Computed values

ZrN in Fm-3m, V_N–B complex / PBEsol on rescaled r2SCAN geometries (remark: not checked against measurements) / log10 of the vacancy concentration per host atom required to trap 50% of the B at 100 °C: -61.8 / log10 of the vacancy concentration per host atom required to trap 50% of the B at 400 °C: -34.0 / log10 of the vacancy concentration per host atom required to trap 50% of the B at 800 °C: -21.1
PtAl2 in Fm-3m, V_Pt–B complex / PBEsol on rescaled r2SCAN geometries (remark: not checked against measurements; the lowest interstitial has a host atom off its site, which may take a high barrier to reach; in the undisturbed crystal it would dissolve less, bind to vacancies much more strongly and perhaps move faster) / log10 of the vacancy concentration per host atom required to trap 50% of the B at 100 °C: -30.0 / log10 of the vacancy concentration per host atom required to trap 50% of the B at 400 °C: -16.5 / log10 of the vacancy concentration per host atom required to trap 50% of the B at 800 °C: -10.2